DFT results

[PBE+D3(BJ)] In3GaSe3S (P3m1, #156), antimony replacing selenium (Sb(Se)) (site 2 of 3), ε_biaxial = -1.5%, strain plane (0001) in the ordered-cell basis, Sb doping level 16.7% (remark: doubtful): total spin moment m_s of the cell = 0.184 μ_B, maximum atom-resolved spin moment = 0.063 μ_B
[DFT (PBEsol)] GeSi2N4 (I-42d, #122), neutral vacancy on the silicon sublattice (V(Si)), 28-atom host supercell: total spin moment m_s of the cell = 4 μ_B, maximum atom-resolved spin moment = 0.248 μ_B
[DFT (PBEsol)] rock salt LiBr (Fm-3m, #225), neutral vacancy on the bromine sublattice (V(Br)), 54-atom host supercell: total spin moment m_s of the cell = 1.001 μ_B, maximum atom-resolved spin moment = 0.008 μ_B
[DFT (PBE)] M-YTaO4 (C2/c, #15), titanium replacing yttrium (Ti(Y)), 25% Ti substitution: total spin moment m_s of the cell = 0.999 μ_B, maximum atom-resolved spin moment = 0.873 μ_B
[r2SCAN meta-GGA] SnGeSi2O8 (P1, #1), boron replacing silicon (B(Si)) (site 2 of 2), 1 out of 4: total spin moment m_s of the cell = 1.001 μ_B, maximum atom-resolved spin moment = 0.511 μ_B
[DFT (PBEsol)] lithium tantalum niobium oxide Li2TaNbO6 (R3, #146), neutral vacancy on the lithium sublattice (V(Li)) (site 1 of 2), 40-atom host supercell: total spin moment m_s of the cell = 0.999 μ_B, maximum atom-resolved spin moment = 0.110 μ_B
[PBE+D3(BJ)] ordered AlSe0.5S0.5 (P-6m2, #187), neutral aluminum-on-sulfur antisite defect (Al(S)), 72-atom host supercell: total spin moment m_s of the cell = 1 μ_B, maximum atom-resolved spin moment = 0.069 μ_B
[DFT-LDA] Al2PAs (P3m1), Cd substituting for Al (site 4 of 6), 1 in 24 (remark: doubtful: the moment doesn't fit the electron count, so bands are partly filled on this k-mesh): total spin moment m_s of the cell = 0.526 μ_B, maximum atom-resolved spin moment = 0.043 μ_B
[r2SCAN meta-GGA] Na2MoO4 (Fd-3m), Ta substituting for Mo, 1 in 4: total spin moment m_s of the cell = 1 μ_B, maximum atom-resolved spin moment = 0.206 μ_B
[DFT (PBEsol)] ordered In0.5Ga0.5As (P3m1, #156), neutral vacancy on the indium sublattice (V(In)) (site 1 of 3), 48-atom host supercell (remark: doubtful: the moment doesn't fit the electron count, so bands are partly filled on this k-mesh): total spin moment m_s of the cell = 0.552 μ_B, maximum atom-resolved spin moment = 0.092 μ_B
[r2SCAN meta-GGA] tungsten molybdenum sulfide W2MoS6, neutral molybdenum-on-sulfur antisite defect (Mo(S)) (next to 2 Mo and 1 W) in a sheet, 27-atom host supercell: total spin moment m_s of the cell = 2 μ_B, maximum atom-resolved spin moment = 1.666 μ_B
[DFT (PBEsol)] wurtzite AlN (P63mc, #186), carbon replacing nitrogen (C(N)), 12.5% C substitution: total spin moment m_s of the cell = 1 μ_B, maximum atom-resolved spin moment = 0.194 μ_B
[DFT (PBE)] NaLiAsPN4 (I-4, #82), neutral vacancy on the lithium sublattice (V(Li)), 32-atom host supercell: total spin moment m_s of the cell = 0.938 μ_B, maximum atom-resolved spin moment = 0.111 μ_B
[r2SCAN+D3(BJ)] ordered GaSe0.5S0.5 (P-3m1, #164), neutral vacancy on the gallium sublattice (V(Ga)) (site 4 of 4), 48-atom host supercell (remark: doubtful): total spin moment m_s of the cell = 0.119 μ_B, maximum atom-resolved spin moment = 0.006 μ_B
[DFT (PBEsol)] magnesium vanadium chromium oxide MgVCrO4 (Imma, #74), phosphorus replacing vanadium (P(V)), 1 out of 4: total spin moment m_s of the cell = 4 μ_B, maximum atom-resolved spin moment = 2.518 μ_B
[PBE+D3(BJ)] HfZrS4 (P-3m1), neutral S vacancy (site 3 of 4), 36-atom cell (remark: doubtful: the moment doesn't fit the electron count, so bands are partly filled on this k-mesh): total spin moment m_s of the cell = 0.875 μ_B, maximum atom-resolved spin moment = 0.136 μ_B
[DFT (PBE)] Rb2K2OBr2 (Imm2, #44), barium replacing potassium (Ba(K)) (6-fold site), 25% Ba substitution (remark: doubtful): total spin moment m_s of the cell = 0.108 μ_B, maximum atom-resolved spin moment = 0.006 μ_B
[DFT (PBEsol)] ordered Ga0.5Al0.5P (P-4m2, #115), neutral vacancy on the gallium sublattice (V(Ga)), 32-atom host supercell (remark: doubtful: the moment doesn't fit the electron count, so bands are partly filled on this k-mesh): total spin moment m_s of the cell = 1.888 μ_B, maximum atom-resolved spin moment = 0.139 μ_B
[DFT (PBEsol)] magnesium cadmium zinc oxide MgCdZnO3 (Cm, #8), iron replacing zinc (Fe(Zn)), 1 out of 6 (remark: doubtful: the moment doesn't fit the electron count, so bands are partly filled on this k-mesh): total spin moment m_s of the cell = 4.801 μ_B, maximum atom-resolved spin moment = 3.776 μ_B
[PBE+D3(BJ)] W2S3Se (P3m1), Fe substituting for W (next to 6 S), under +1% of biaxial strain in the (0001) plane, 1 in 8: total spin moment m_s of the cell = 2 μ_B, maximum atom-resolved spin moment = 1.799 μ_B
[DFT (PBEsol)] beta-Si3N4, neutral vacancy on the silicon sublattice (V(Si)), 28-atom host supercell: total spin moment m_s of the cell = 3.924 μ_B, maximum atom-resolved spin moment = 0.977 μ_B
[DFT (PBEsol)] SiGe3O8 (C2), B substituting for Si, 1 in 4: total spin moment m_s of the cell = 1 μ_B, maximum atom-resolved spin moment = 0.205 μ_B
[r2SCAN meta-GGA] ordered W0.5Mo0.5O3 (P4mm, #99), neutral vacancy on the tungsten sublattice (V(W)), 32-atom host supercell (remark: doubtful): total spin moment m_s of the cell = 4 μ_B
[PBE+D4] Rb3As5O9 (P31m), neutral Rb vacancy, 34-atom cell: total spin moment m_s of the cell = 1 μ_B, maximum atom-resolved spin moment = 0.120 μ_B
[mBJ] Mg2SnSiN4 (I-4, #82), neutral vacancy on the magnesium sublattice (V(Mg)) (site 1 of 2), 32-atom host supercell: total spin moment m_s of the cell = 2 μ_B, maximum atom-resolved spin moment = 0.394 μ_B
[DFT (PBE)] Ba2SrHfTi2O9 (P3m1), neutral Sr interstitial, 30-atom cell (remark: doubtful): total spin moment m_s of the cell = 0.115 μ_B, maximum atom-resolved spin moment = 0.086 μ_B
[DFT-LDA] Cs2GeCl6 (Fm-3m, #225), neutral native cesium interstitial (Cs(i)), 36-atom host supercell (remark: doubtful): total spin moment m_s of the cell = 0.000 μ_B, maximum atom-resolved spin moment = 0.000 μ_B
[r2SCAN meta-GGA] ordered MgTe0.25Se0.75 (P-43m, #215), neutral vacancy on the magnesium sublattice (V(Mg)), 32-atom host supercell: total spin moment m_s of the cell = 2.001 μ_B, maximum atom-resolved spin moment = 0.334 μ_B
[DFT (PBE)] KAg2SbS4 (I-42m), Cd substituting for Ag, 1 in 8 (remark: doubtful): total spin moment m_s of the cell = 0.179 μ_B, maximum atom-resolved spin moment = 0.006 μ_B
[r2SCAN meta-GGA] MgTaNbO6 (P-421m), W substituting for Nb, 1 in 4: total spin moment m_s of the cell = 1 μ_B
[r2SCAN+rVV10] cadmium tin sulfide CdSn5S6 (Pm, #6), indium replacing tin (In(Sn)) (site 3 of 5), 1 out of 10 (remark: doubtful): total spin moment m_s of the cell = 0.444 μ_B, maximum atom-resolved spin moment = 0.067 μ_B
[r2SCAN meta-GGA] O3-type NaCrS2 (R-3m), Ni substituting for Cr, 1 in 7: total spin moment m_s of the cell = 19 μ_B, maximum atom-resolved spin moment = 3.013 μ_B